Simulation summary

Task: estimate the DFT (r2SCAN) result for La6Ru2Pd in C2/m.
Answer: reflectance (450 nm) 51 %, reflectance (550 nm) 52 %, reflectance (633 nm) 50 % and reflectance (650 nm) 49 %